DFT results

Calculations on Hf2ON2 (#1) with r2SCAN+rVV10 yield a shear modulus of 109 GPa and a Young's modulus E of 282 GPa.